* UPt2GaSi (P4/nmm, tetragonal): DFT (PBEsol) largest atomic moment 1.93 μB, magnetisation 0.00 T, size of the spin polarisation at Fermi level 0.0 %, lead of parallel spins over the best other order -44 meV per magnetic atom
* Tl3TmTe6 (Cm, monoclinic): r²SCAN+rVV10 shear modulus 17 GPa, Young's modulus 42 GPa